{"compound": "Ti2Sn", "space_group": "I4/mmm", "system": "applied [001]–[100] shear of +3.6%", "method": "PBEsol", "density of states N(E) averaged over approximately E_F ± 0.2 eV [states/eV per atom]": 1.063, "average band velocity magnitude at E_F [10⁵ m/s]": 1.898, "energy relative to the unstrained structure [meV per atom]": 6.931, "stress in shear [GPa]": 3.465}
{"compound": "PtZrSe3Te", "space_group": "P3m1", "method": "LDA", "density of states N(E) averaged over approximately E_F ± 0.2 eV [states/eV per atom]": 0.232}